| Crystal | Space group | Method | Magnetic moment per atom [Bohr magnetons per atom] |
|---|---|---|---|
| AgCu2F8 | P21/c | r2SCAN meta-GGA | 0.0 |
| BiMnS2Cl | Pnma | r2SCAN meta-GGA | 0.0 |
| rubidium nickel arsenide Rb4NiAs2 | R-3m | r2SCAN+rVV10 | 0.0 |
| manganese palladium arsenide MnPd2As | Fm-3m | r2SCAN meta-GGA | 1.1 |
| cadmium manganese selenide Cd4MnSe5 | I-4 | r2SCAN+rVV10 | 0.0 |
| G-phase Co16Sc6Si7 | - | r2SCAN meta-GGA | 0.0 |
| cadmium iridium bromide CdIrBr6 | C2/m | r2SCAN+rVV10 | 0.0 |
| Ni14RhZn | Amm2 | r2SCAN meta-GGA | 0.6 |